Calculated properties

Pt2MoV (P4/mmm, #123) by r2SCAN meta-GGA -> real permittivity ε′ at 633 nm 4.0, imaginary part of the dielectric function at 633 nm 41
LiCsTe2 (I-42d, #122) by r2SCAN+rVV10 -> real permittivity ε′ at 633 nm 2.4, imaginary part of the dielectric function at 633 nm 0.72
CuPd (R-3m, #166) by r2SCAN meta-GGA -> real permittivity ε′ at 633 nm -11, imaginary part of the dielectric function at 633 nm 18
Ba3IrCl2 (C2/m) by r2SCAN+rVV10 -> real permittivity ε′ at 633 nm 9.1, imaginary part of the dielectric function at 633 nm 2.4
AuNb2Ta3 (P4/mmm, #123) by r2SCAN meta-GGA -> real permittivity ε′ at 633 nm -6.9, imaginary part of the dielectric function at 633 nm 16
PdInSn3 (C2/m) by r2SCAN meta-GGA -> real permittivity ε′ at 633 nm -20, imaginary part of the dielectric function at 633 nm 32
MoTi5C6 (C2/m, #12) by r2SCAN meta-GGA -> real permittivity ε′ at 633 nm 12, imaginary part of the dielectric function at 633 nm 14
CrTeSe (P3m1, #156) by r2SCAN+rVV10 -> real permittivity ε′ at 633 nm 5.5, imaginary part of the dielectric function at 633 nm 6.4
ScBi3O7 (C2221, #20) by r2SCAN meta-GGA -> real permittivity ε′ at 633 nm 5.3, imaginary part of the dielectric function at 633 nm 2.6
ScHf2Zr (Imm2) by r2SCAN meta-GGA -> real permittivity ε′ at 633 nm 5.8, imaginary part of the dielectric function at 633 nm 24
BaSrBiF2 (I4mm) by r2SCAN+rVV10 -> real permittivity ε′ at 633 nm 0.62, imaginary part of the dielectric function at 633 nm 0.39
Al2ZnY (Cmcm, #63) by r2SCAN meta-GGA -> real permittivity ε′ at 633 nm 1.8, imaginary part of the dielectric function at 633 nm 28
PtPdB (Pmn21, #31) by r2SCAN meta-GGA -> real permittivity ε′ at 633 nm 6.9, imaginary part of the dielectric function at 633 nm 18
Sr2Rh3AgBi4 (P-4m2) by r2SCAN+rVV10 -> real permittivity ε′ at 633 nm -3.5, imaginary part of the dielectric function at 633 nm 9.6
AlPt2Sr (Pnma, #62) by r2SCAN meta-GGA -> real permittivity ε′ at 633 nm -1.8, imaginary part of the dielectric function at 633 nm 19
Ba3Pd3Au2 (Cmcm) by r2SCAN meta-GGA -> real permittivity ε′ at 633 nm 2.2, imaginary part of the dielectric function at 633 nm 12
Ag2YLaAs4 (P4mm, #99) by r2SCAN meta-GGA -> real permittivity ε′ at 633 nm 6.2, imaginary part of the dielectric function at 633 nm 12
ScBi3Ba4O12 (Im-3m, #229) by r2SCAN meta-GGA -> real permittivity ε′ at 633 nm 5.1, imaginary part of the dielectric function at 633 nm 2.3
Ga2Ir3Mg3 (Immm, #71) by r2SCAN meta-GGA -> real permittivity ε′ at 633 nm -2.9, imaginary part of the dielectric function at 633 nm 13
La2Y2Si2O (I4/mmm) by r2SCAN meta-GGA -> real permittivity ε′ at 633 nm 3.5, imaginary part of the dielectric function at 633 nm 15
PtSrAs2 (P2/m, #10) by r2SCAN meta-GGA -> real permittivity ε′ at 633 nm 7.0, imaginary part of the dielectric function at 633 nm 17
AmOBr (americium oxybromide) (P4/nmm, #129) by r2SCAN meta-GGA -> real permittivity ε′ at 633 nm 4.3, imaginary part of the dielectric function at 633 nm 0.16
Ni21Sc2B6 (Fm-3m, #225) by r2SCAN meta-GGA -> real permittivity ε′ at 633 nm -3.0, imaginary part of the dielectric function at 633 nm 18
NiGe2 (C2/m) by r2SCAN meta-GGA -> real permittivity ε′ at 633 nm -1.9, imaginary part of the dielectric function at 633 nm 34